When a free-standing (100) film of 6 cation layers cut from body-centred tetragonal (P42/mnm) AlN (indexed on a 5.3 × 5.3 × 3.1 Å cell, 2×1 cell, with 3 H2O taken up on each face per 33 Å² cell) is calculated with PBEsol on r²SCAN+rVV10 geometries (remark: not checked against measurements; sensitive to the arrangement of H), the abs(E_vac(top face) − E_vac(bottom face)) is 0.00 eV.

When a free-standing rutile (P42/mnm) GeO2(110) slab with 4 cation layers (2×1 slab model with a 36 Å² cross section, 2 NH3 added to each of its two faces) is calculated with LDA on r²SCAN+rVV10 geometries (remark: not checked against measurements; sensitive to the arrangement of H), the abs(E_vac(top face) − E_vac(bottom face)) is 0.00 eV.